Simulation summary

Cl_O defect in amorphous InGaZnO4 with a low mass density of 4.75 g cm⁻³, avg. over sites; HSE06 (relaxed in HSE06) (remark: a learned potential made the glass; not checked against measurements; the sites that gave a value needn't be typical); Fermi level, counted upwards from the conduction band minimum, at which the ion takes two electrons and parts into a neutral O vacancy and a distant ion (charge +1) -0.10 eV